Calculated properties

AlMnBiO₅ [No. 55]
functional: r2SCAN+U
formation energy per atom: -2.20 eV/atom

Sr2C12HF [P-6m2]
functional: DFT-r2SCAN
electrical resistivity of a square nanowire 8 nm wide at 300 K (r2SCAN, with any SOC correction): 12.8 micro-ohm cm
electron Drude lifetime τ_D at T = 300 K from r2SCAN, with spin–orbit correction if any: 26.0 fs
r2SCAN Ziman electron-phonon resistivity at 77 K, SOC-corrected where applicable: 1.09 micro-ohm cm
Drude plasma energy at the r2SCAN level, with any correction for the spin-orbit interaction: 4.71 eV
phonon-limited TCR at 300 K (r2SCAN, including any SOC correction): 0.575 % per K
ratio of the largest to the smallest principal resistivity: 53.77

HfZrO4 [Pmma]
functional: PBE0
net spin moment: 0.00 μB/atom

Al₂V₄TiC₃ [No. 166]
functional: DFT-r2SCAN
smallest principal value of the phonon-limited resistivity tensor at 300 K: 13.94 micro-ohm cm
ratio of the largest to the smallest principal resistivity: 5.99
phonon-limited resistivity at 77 K from the Ziman formula (r2SCAN): 1.06 micro-ohm cm
phonon-limited temperature coefficient of resistivity α (r2SCAN, 300 K): 0.481 % per K
Drude mean free time of electrons at 300 K from the r2SCAN functional: 19.6 fs
r2SCAN plasma frequency: 3.59 eV

La2CuSbSe4S [Pnma]
functional: r2SCAN+rVV10
energy above the convex hull of competing phases: 48 meV per atom

LaSbSiO₆ [No. 149], temperature: 300
functional: Boltzmann equation in r2SCAN
directionally averaged lattice thermal conductivity κ_L at 300 K from the r2SCAN phonon BTE: 8.80 W/m-K
worst-direction phonon thermal conductivity k_ph at 300 K (Boltzmann transport, r2SCAN): 7.40 W/m-K
ratio of κ_L in the most conductive direction to that in the least conductive at 300 K (Boltzmann transport, r²SCAN): 1.28
mean relative phonon linewidth at 300 K (BTE, r2SCAN): 1.16 %
off-diagonal share of the lattice thermal conductivity at 300 K from r2SCAN Boltzmann transport: 2.24 %

Sc₄CON₂ [No. 166], spin-orbit: if heavy
functional: r2SCAN with the coupling to phonons
electronic heat capacity coefficient calculated with r2SCAN, after any correction for spin-orbit interaction: 3.74 mJ/(mol K²)

ZnS₂ [No. 205]
functional: DFT-HSE06
high-frequency dielectric constant: 6.87
wavenumber of the lowest optical phonon at the Γ point: 76 cm⁻¹
highest zone-centre vibrational frequency including the LO shift: 526 cm⁻¹